DFT results

LDA predicts that BaTiP2 (space group #129) has a D(E) averaged from about 0.2 eV below to about 0.2 eV above EF of 0.116 states/eV per atom.
r2SCAN gives MgTiCdGa (space group #47) a D(E) averaged from about 0.2 eV below to about 0.2 eV above EF of 0.446 states/eV per atom and an average Fermi velocity of 4.498 10⁵ m/s.
LDA predicts that Sc3PdNi2 (space group #123) has a D(E) averaged from about 0.2 eV below to about 0.2 eV above EF of 0.630 states/eV per atom.
r2SCAN gives Sc5PSe4 (space group #87) a D(E) averaged from about 0.2 eV below to about 0.2 eV above EF of 0.467 states/eV per atom.
vdW-DF-cx gives Y2TiIrSi2 (space group #115) (same cell size and shape as Y2TiCoSi2) a D(E) averaged from about 0.2 eV below to about 0.2 eV above EF of 1.107 states/eV per atom.
r2SCAN+rVV10 predicts that Hf2VIn (space group #123) has a D(E) averaged from about 0.2 eV below to about 0.2 eV above EF of 0.971 states/eV per atom and an average Fermi velocity of 3.027 10⁵ m/s.
HSE06 gives L12 LaSn3 a D(E) averaged from about 0.2 eV below to about 0.2 eV above EF of 0.488 states/eV per atom and an average Fermi velocity of 6.792 10⁵ m/s.
PBEsol+SOC gives La2GaTe (space group #166) a D(E) averaged from about 0.2 eV below to about 0.2 eV above EF of 0.718 states/eV per atom.
vdW-DF gives Fe5Ir (space group #65) a D(E) averaged from about 0.2 eV below to about 0.2 eV above EF of 0.864 states/eV per atom, a spin polarization around the Fermi energy of 21.20 % and a maximum local spin moment of 2.518 μ_B.
HSEsol predicts that In3Au2Co2Sb3 (space group #156) has a D(E) averaged from about 0.2 eV below to about 0.2 eV above EF of 0.353 states/eV per atom.
r2SCAN+rVV10 gives ordered V3Ge0.5Si0.5 (space group #200) (at a pressure of 6 GPa) a D(E) averaged from about 0.2 eV below to about 0.2 eV above EF of 1.397 states/eV per atom.
TASK predicts that Mn2B (space group #140) (at a pressure of 4 GPa) has a D(E) averaged from about 0.2 eV below to about 0.2 eV above EF of 0.741 states/eV per atom.
r2SCAN gives MoTiCSi (space group #160) (at a pressure of 1.5 GPa) a D(E) averaged from about 0.2 eV below to about 0.2 eV above EF of 0.738 states/eV per atom and an average Fermi velocity of 3.546 10⁵ m/s.
LDA+SOC predicts that UCoP2 (space group #129) (under uniaxial strain of +3% in the [001] direction) has a D(E) averaged from about 0.2 eV below to about 0.2 eV above EF of 1.834 states/eV per atom, a maximum local spin moment of 1.007 μ_B and a maximum on-site orbital magnetic moment (absolute value) of 1.329 μ_B.
WC predicts that TiNi4Pt (space group #216) (at a pressure of 10 GPa) has a D(E) averaged from about 0.2 eV below to about 0.2 eV above EF of 0.976 states/eV per atom.
vdW-DF3-opt1 gives Pd2CuSn (space group #123) a D(E) averaged from about 0.2 eV below to about 0.2 eV above EF of 0.401 states/eV per atom and an average Fermi velocity of 6.809 10⁵ m/s.
AM05 predicts that NiInSn (space group #99) (at a pressure of 4 GPa) (remark: doubtful) has a D(E) averaged from about 0.2 eV below to about 0.2 eV above EF of 0.380 states/eV per atom.
TPSS predicts that Ti5Ni3 (space group P4/mmm) has a D(E) averaged from about 0.2 eV below to about 0.2 eV above EF of 1.074 states/eV per atom.
PBEsol gives ordered Sn0.5Ge1.5Pb3 (space group #119) (-3% biaxial strain parallel to (001)) a D(E) averaged from about 0.2 eV below to about 0.2 eV above EF of 0.169 states/eV per atom, a strain energy per atom of 9.006 meV per atom and a mean in-plane normal stress in the tension-positive convention of -1.282 GPa.
optPBE-vdW predicts that UCo2 (space group Fd-3m) has a D(E) averaged from about 0.2 eV below to about 0.2 eV above EF of 1.423 states/eV per atom, a spin polarization around the Fermi energy of 24.02 % and a maximum local spin moment of 0.844 μ_B.
HSE06 predicts that Nb3Co3Al2 (space group R32) has a D(E) averaged from about 0.2 eV below to about 0.2 eV above EF of 0.521 states/eV per atom.
MVS predicts that FeSCl (space group C2/m) has a D(E) averaged from about 0.2 eV below to about 0.2 eV above EF of 0.814 states/eV per atom, a spin polarization around the Fermi energy of 6.16 % and a maximum local spin moment of 3.239 μ_B.
rMS-RPBEl predicts that ordered Co3Al0.5Ga0.5 (space group #123) has a D(E) averaged from about 0.2 eV below to about 0.2 eV above EF of 0.741 states/eV per atom, a spin polarization around the Fermi energy of -53.71 % and a maximum local spin moment of 1.676 μ_B.
HSE06 predicts that La2Y2In2O (space group #139) (same cell size and shape as La2Sc2In2O) (remark: doubtful: the average over energy may be far from the value at the Fermi level itself, and can even change the other way) has a D(E) averaged from about 0.2 eV below to about 0.2 eV above EF of 0.421 states/eV per atom.